First-principles data

r2SCAN gives InNaPd₂ (I4/mmm, No. 139) a crystal density of 8.53 g/cm³, an energy above the convex hull of competing phases of 32 meV/atom, a cohesive energy per atom of 3.33 eV/atom and a D(E_F) of 0.25 per eV per atom.
r2SCAN+rVV10 gives Ag₂BH₄K₂ (R3m, No. 160) a crystal density of 3.26 g/cm³, an energy above the convex hull of competing phases of 77 meV/atom, a cohesive energy per atom of 2.88 eV/atom and a D(E_F) of 0.06 per eV per atom.
r2SCAN gives Ba₂O₆PoTh (R3̄, No. 148) a crystal density of 7.63 g/cm³, an energy above the convex hull of competing phases of 14 meV/atom and a cohesive energy per atom of 5.71 eV/atom.
r2SCAN+D4 gives BiLiS₂ (P3̄m1, No. 164) a crystal density of 5.47 g/cm³ and an energy above the convex hull of competing phases of 14 meV/atom.
r2SCAN+rVV10 predicts that LaHfN2 (R-3m) has a crystal density of 10.10 g/cm³, an energy above the convex hull of competing phases of -17 meV/atom, a cohesive energy per atom of 6.99 eV/atom and a D(E_F) of 0.26 per eV per atom.
r2SCAN predicts that AgGaO₆Se₂ (P3̄m1, No. 164) has a crystal density of 4.50 g/cm³, an energy above the convex hull of competing phases of 65 meV/atom and a cohesive energy per atom of 3.76 eV/atom.
r2SCAN predicts that Cd₃La₂O₁₂Sn₃ (P1, No. 1) has a crystal density of 7.29 g/cm³, an energy above the convex hull of competing phases of 77 meV/atom and a cohesive energy per atom of 4.89 eV/atom.
r2SCAN gives CdNbO₃ (I4₁22, No. 98) a crystal density of 5.55 g/cm³ and a cohesive energy per atom of 5.43 eV/atom.
r2SCAN gives Cu₂Se₄Tl₂Zr (C2/m, No. 12) a crystal density of 7.36 g/cm³, an energy above the convex hull of competing phases of 3 meV/atom and a cohesive energy per atom of 3.88 eV/atom.
r2SCAN gives O₆RhSbSr₂ (R3̄, No. 148) a crystal density of 6.55 g/cm³, an energy above the convex hull of competing phases of 23 meV/atom and a cohesive energy per atom of 4.99 eV/atom.
r2SCAN predicts that MgZn2N2 (P-3m1) has a crystal density of 5.60 g/cm³ and a cohesive energy per atom of 3.17 eV/atom.
r2SCAN predicts that MgO₄Te (Cmmm, No. 65) has a crystal density of 5.38 g/cm³, an energy above the convex hull of competing phases of 21 meV/atom and a cohesive energy per atom of 4.31 eV/atom.
r2SCAN predicts that rocksalt lanthanum monophosphide has a crystal density of 5.04 g/cm³, an energy above the convex hull of competing phases of -235 meV/atom and a cohesive energy per atom of 5.48 eV/atom. Experiment gives it a density of 5.157 g/cm³ (X-ray) and a cohesive energy of 1050 kJ/mol (heats of formation).
r2SCAN predicts that AgLiS₄Y₂ (R3̄m, No. 166) has a crystal density of 4.16 g/cm³, an energy above the convex hull of competing phases of 21 meV/atom and a cohesive energy per atom of 4.89 eV/atom.
r2SCAN gives aluminium orthovanadate (I4₁/a, No. 88) a crystal density of 3.30 g/cm³, an energy above the convex hull of competing phases of 185 meV/atom and a cohesive energy per atom of 5.94 eV/atom.
r2SCAN gives AgI₄O₁₂Rb (C2, No. 5) a crystal density of 4.95 g/cm³, an energy above the convex hull of competing phases of 20 meV/atom and a cohesive energy per atom of 2.81 eV/atom.
PBEsol predicts that HfInS₂ (R3̄m, No. 166) has a crystal density of 6.71 g/cm³ and a D(E_F) of 0.45 per eV per atom.
r2SCAN+rVV10 predicts that AlGe2Se (P-3m1) has a crystal density of 4.37 g/cm³, an energy above the convex hull of competing phases of 16 meV/atom and a cohesive energy per atom of 4.07 eV/atom.
r2SCAN+rVV10 predicts that Cl₂SeZn₂ (P4̄m2, No. 115) has a crystal density of 4.04 g/cm³, an energy above the convex hull of competing phases of 18 meV/atom and a cohesive energy per atom of 2.91 eV/atom.
r2SCAN+rVV10 predicts that PdPo₂Pt (P3̄m1, No. 164) has a crystal density of 12.84 g/cm³, an energy above the convex hull of competing phases of 42 meV/atom, a cohesive energy per atom of 4.08 eV/atom and a D(E_F) of 0.49 per eV per atom.
r2SCAN predicts that Ge₃Lu₃Y₂ (Cmcm, No. 63) has a crystal density of 8.07 g/cm³, an energy above the convex hull of competing phases of -2 meV/atom, a cohesive energy per atom of 5.00 eV/atom and a D(E_F) of 0.46 per eV per atom.
r2SCAN+rVV10 predicts that BaGaSi (P-6m2) has a crystal density of 4.93 g/cm³, an energy above the convex hull of competing phases of -11 meV/atom, a cohesive energy per atom of 3.93 eV/atom and a D(E_F) of 0.40 per eV per atom.
r2SCAN predicts that H₄IrMg₂ (C2/m, No. 12) has a crystal density of 5.81 g/cm³, an energy above the convex hull of competing phases of 0 meV/atom, a cohesive energy per atom of 3.27 eV/atom and a D(E_F) of 0.11 per eV per atom.
PBEsol gives FO₅Ti₃ (P4/mmm, No. 123) a crystal density of 4.32 g/cm³ and a D(E_F) of 0.12 per eV per atom.